{"formula": "amorphous In-Ga-Zn oxide (In:Ga:Zn = 3:1:1)", "case": "Zn atom (bonded to 4 O; 3.30 Å from the defect) at an O vacancy (charge +2; the missing O was bonded to 1 In and 3 Zn; nearest metals Zn at 2.2 Å, Zn at 2.6 Å, In at 2.7 Å, Zn at 2.7 Å and Zn at 3.3 Å)", "xc": "HSE06 on r2SCAN geometries", "remark": "such values missed their lab check; a learned potential made the glass", "⁶⁷Zn quadrupolar coupling constant C_Q [MHz]": -16.8}
{"formula": "In-Zn-O in the amorphous phase (In:Zn at. ratio 1:1)", "case": "Zn atom (bonded to 4 O; 3.39 Å from the defect) at an O vacancy (charge 0; the missing O was bonded to 3 In and 1 Zn; nearest metals In at 2.0 Å, In at 2.4 Å, Zn at 2.6 Å, In at 2.8 Å and Zn at 3.4 Å)", "xc": "LAK on r2SCAN geometries", "remark": "such values missed their lab check; a learned potential made the glass", "⁶⁷Zn quadrupolar coupling constant C_Q [MHz]": 50.7}